Compound & Case & Method & Remark & Result \\
\hline
a-In-Ga-O (cation ratio In:Ga = 1:5) & O atom (bonded to 1 In and 2 Ga; 2.27 Å from the defect) at interstitial H (charge +1; as a hydroxyl; nearest metals Ga at 2.5 Å, Ga at 2.5 Å, Ga at 2.7 Å, Ga at 2.8 Å and Ga at 3.1 Å) & r2SCAN & such values missed their lab check; a learned potential made the glass & ¹⁷O C_Q 4.78 MHz; quadrupolar asymmetry 0.50 \\
pristine (0001) facet of Ru & ordered monolayer of the alkyne C8H6 (R-C≡CH → RCC* + ½ H2, R = phenyl) & BEEF-vdW on rev-vdW-DF2 geometries & not checked against measurements; a small difference, which magnifies errors & ΔE per added molecule (3.17 → 3.97 molecules/nm², ΔE < 0 favorable) -2.2 eV; ΔE per added molecule (3.97 → 4.54 molecules/nm², ΔE < 0 favorable) -0.7 eV \\